Computed values

LDA run on monolayer HfOCl2 in the NbOI2 structure, relaxed from a polar start (remark: not checked against measurements; it has no polar well) finished: M–O chain-axis lattice parameter = 3.915 angstrom, halogen-bridged lattice constant = 7.282 angstrom, vertical centre-to-centre distance between the highest and lowest atoms = 3.45 angstrom, M–M bond alternation across the halogen bridges, long minus short = 0.000 angstrom
r2SCAN+rVV10 run on monolayer NbOI2 in the NbOI2-type structure, at -2% strain along the halogen-bridged axis with the other axis held, relaxed from a polar start (remark: not checked against measurements) finished: M–O chain-axis lattice parameter = 3.894 angstrom, halogen-bridged lattice constant = 7.361 angstrom, vertical centre-to-centre distance between the highest and lowest atoms = 4.63 angstrom, M–M bond alternation across the halogen bridges, long minus short = 1.230 angstrom, 2D in-plane polarization Pin = 116 pC/m, effective charge from the dipole moment per metal atom divided by its polar displacement = 9.6 e